{"compound": "orthorhombic ordered Mg₀.₅Zn₀.₅S", "space_group": "Pmc2₁, orthorhombic", "system": "(010) surface, outermost layer ZnS, subsurface MgS, from the bulk band edges", "method": "r²SCAN", "ionization energy [eV]": 6.93}
{"compound": "triclinic AgZn₃InS₅", "space_group": "P1, triclinic", "system": "(021) surface, outermost layer AgZn₃InS₅, subsurface S, from the bulk band edges", "method": "r²SCAN", "ionization energy [eV]": 6.14}
{"compound": "CsAuF6", "space_group": "R-3", "system": "(10-10) surface, ending in F over half a plane of F and F, from the bulk band edges", "method": "r²SCAN", "ionization energy [eV]": 9.26}
{"compound": "monoclinic C₁₂H₉I₂N₃Pb", "space_group": "Cc, monoclinic", "system": "(20-1) surface, outermost layer H, subsurface H and C₂I, from the bulk band edges", "method": "r2SCAN+rVV10", "ionization energy [eV]": 5.39}
{"compound": "cubic MgS (magnesium monosulfide)", "space_group": "F-43m, cubic", "system": "(110) surface, outermost layer MgS, subsurface MgS, from the bulk band edges", "method": "HSE06", "ionization energy [eV]": 7.21}
{"compound": "cubic ordered Ga₀.₇₅Al₀.₂₅Sb", "space_group": "P-43m, cubic", "system": "(210) surface, outermost layer Al (out of GaAl), subsurface half a plane of Sb, half a plane of Ga and 2 Sb, from the bulk band edges", "method": "r2SCAN+rVV10", "ionization energy [eV]": 4.59}
{"compound": "Na3Ca3GaP4", "space_group": "P63mc", "system": "(10-10) surface, ending in Ca over 2 Na, from the bulk band edges", "method": "HSE06", "ionization energy [eV]": 2.66}
{"compound": "Pr(SO4)Cl", "space_group": "P21/c", "system": "(010) surface, ending in Pr over O, from the bulk band edges", "method": "r²SCAN", "remark": "4f levels left out", "ionization energy [eV]": 6.71}
{"compound": "tetragonal Ga₂SiSe", "space_group": "I-42d, tetragonal", "system": "(101) surface, outermost layer half a plane of Ga, subsurface Se, from the bulk band edges", "method": "r²SCAN", "ionization energy [eV]": 4.98}
{"compound": "Tb3Cu3Sb4", "space_group": "I-43d", "system": "(110) surface, ending in half a plane of Sb over TbCu, from the bulk band edges", "method": "r²SCAN", "remark": "4f levels left out", "ionization energy [eV]": 4.78}
{"compound": "orthorhombic BaMg₂Ti₂O₇", "space_group": "Imm2, orthorhombic", "system": "(110) surface, outermost layer half a plane of Ba, subsurface O, from the bulk band edges", "method": "HSE06", "ionization energy [eV]": 5.21}
{"compound": "orthorhombic ordered Hf₀.₅Zr₀.₅O₂", "space_group": "Cmmm, orthorhombic", "system": "(100) surface, outermost layer O, subsurface HfZrO₂, from the bulk band edges", "method": "r²SCAN", "ionization energy [eV]": 7.72}
{"compound": "orthorhombic Sr₂Ga₂S₅", "space_group": "Pbca, orthorhombic", "system": "(001) surface, outermost layer Sr, subsurface S, from the bulk band edges", "method": "HSE06", "ionization energy [eV]": 5.10}
{"compound": "monoclinic Mg₂NiO₃", "space_group": "C2/m, monoclinic", "system": "(111) surface, outermost layer MgNiO₂, subsurface Mg₂O₂, from the bulk band edges", "method": "HSE06", "ionization energy [eV]": 6.00}
{"compound": "orthorhombic Y₃TaO₇", "space_group": "Cmcm, orthorhombic", "system": "(001) surface, outermost layer Y₂O₃, subsurface 2 O, from the bulk band edges", "method": "r²SCAN", "ionization energy [eV]": 4.65}
{"compound": "rhombohedral ordered CdTe₀.₂S₀.₈", "space_group": "R3m, rhombohedral", "system": "(01-120) surface, outermost layer Cd₅TeS₄, subsurface Cd₅TeS₄, from the bulk band edges", "method": "HSE06", "ionization energy [eV]": 5.21}
{"compound": "BaNi(SO4)2", "space_group": "C2/m", "system": "(11-1) surface, ending in half a plane of BaO2 over SO, from the bulk band edges", "method": "r2SCAN+U", "ionization energy [eV]": 6.48}
{"compound": "trigonal Sm₂O₂Se", "space_group": "P-3m1, trigonal", "system": "(10-10) surface, outermost layer half a plane of Se, subsurface SmO, from the bulk band edges", "method": "r²SCAN", "remark": "4f levels left out", "ionization energy [eV]": 5.74}
{"compound": "orthorhombic BaCa₂(CO₃)₂F₂", "space_group": "Cmcm, orthorhombic", "system": "(111) surface, outermost layer O, subsurface O and CaC, from the bulk band edges", "method": "HSE06", "ionization energy [eV]": 7.18}
{"compound": "monoclinic AgInTeS", "space_group": "Cc, monoclinic", "system": "(11-1) surface, outermost layer Te, subsurface In, Te and In, from the bulk band edges", "method": "HSE06", "ionization energy [eV]": 5.62}
{"compound": "monoclinic C₁₆H₁₂CdCl₂N₄O₂", "space_group": "C2/c, monoclinic", "system": "(100) surface, outermost layer H, subsurface H and C, from the bulk band edges", "method": "r2SCAN+rVV10", "ionization energy [eV]": 6.03}
{"compound": "TiNbSbO6", "space_group": "P-1", "system": "(001) surface, ending in half a plane of Sb over 2 O, from the bulk band edges", "method": "r²SCAN", "ionization energy [eV]": 6.01}
{"compound": "orthorhombic Ca₂ZrO₄", "space_group": "Pbam, orthorhombic", "system": "(110) surface, outermost layer Ca, subsurface O, from the bulk band edges", "method": "HSE06", "ionization energy [eV]": 5.19}
{"compound": "tetragonal Nb₂RuPtSn₂", "space_group": "I-42d, tetragonal", "system": "(001) surface, outermost layer RuPt, subsurface Nb₂Sn₂, from the bulk band edges", "method": "HSE06", "ionization energy [eV]": 4.76}